Calculated properties

With DFT-HSE06, we obtain for the Cl(i) defect in ordered Ga0.875Al0.125As [F-43m, #216] (atomically ordered alloy) a nearest-neighbour Cl–Al distance, charge state +1 of 2.18 Å and a nearest-neighbour Cl–Al distance, charge state -1 of 2.27 Å. Calculations on the Cl(i) defect in rhombohedral lanthanum aluminum oxide with DD-RSH-CAM (remark: the guest may have taken a host atom's site) yield a nearest-neighbour Cl–Al distance, charge state +2 of 2.23 Å, a nearest-neighbour Cl–Al distance, charge state +1 of 2.23 Å and a nearest-neighbour Cl–Al distance, charge state -1 of 2.22 Å.